Computed values

1. Cd4Hg3Se3Te4 (Cm), neutral Te vacancy (site 4 of 4), 42-atom cell: PBE0 (remark: doubtful) calculated largest energy gap near the Fermi level 1.189 eV, calculated HOMO-LUMO gap 1.189 eV
2. Pt2 Si2 Ti1 Zr1 (#26), point defect Zn_Pt (next to 2 Pt, 4 Si, 4 Ti and 2 Zr), site fraction 1/8: LDA (remark: doubtful: it includes the strain energy of another functional's geometry) substitution energy 2.00 eV
3. (110) Hf2 Ni1 Zr1 surface (#123), film 8.9 angstroms in thickness: HSE12 D(E) averaged from about 0.2 eV below to about 0.2 eV above E_F 0.606 states/eV per atom
4. F6 Mg2 Pb1 (#162): SevenNet-0+D3(BJ) (machine-learned potential) elastic stiffness coefficient c44 34.31 GPa, isotropic Poisson ratio (VRH) 0.295, polycrystalline P-wave velocity 4.400 km/s, polycrystalline transverse sound velocity 2.373 km/s, Debye characteristic temperature from elastic data 326.3 K
5. Br3 Cs1 K2 (#71), neutral point defect Cs_K, relative to the pure elements, supercell of 30 atoms: r2SCAN+D4 formation energy E_f -0.05 eV
6. Mg2 Pb4 S5 Se1 (#25), point defect Te_S (site 3 of 5), site fraction 1/20: HSE06 calculated largest energy gap near the Fermi level 1.090 eV, calculated HOMO-LUMO gap 1.090 eV
7. Ba2 H6 Os1 (#225): rVV10 calculated E_g 1.77 eV
8. Sr4AuN2I (R-3m), neutral Sr vacancy (site 2 of 2), 32-atom cell: HISS calculated HOMO-LUMO gap 0.283 eV, net spin magnetic moment per cell 2 μ_B, largest atomic spin magnetic moment 0.693 μ_B
9. Mg3 Pd2 Pt1 Y3 (#157), point defect Ag_Mg, site fraction 1/9: r2SCAN+SOC D(E) averaged from about 0.4 eV below to about 0.4 eV above E_F 0.659 states/eV per atom
10. Al2 Au1 Ti1 (#123), neutral point defect V_Ti, 32-site supercell: r2SCAN+SOC D(E) averaged from about 0.4 eV below to about 0.4 eV above E_F 0.458 states/eV per atom
11. Ag1 Ni4 S8 (#216): MS-B86bl (remark: doubtful: it includes the strain energy of another functional's geometry) formation energy per atom -0.13 eV/atom
12. ferroelectric LiTaO3, point defect Ga_Ta, 25% Ga doping: HSE06 calculated largest energy gap near the Fermi level 3.338 eV, calculated HOMO-LUMO gap 1.280 eV, net spin magnetic moment per cell 2 μ_B, largest atomic spin magnetic moment 0.642 μ_B; vs measured: undoped LiTaO3 (R3c): band gap 4.7 eV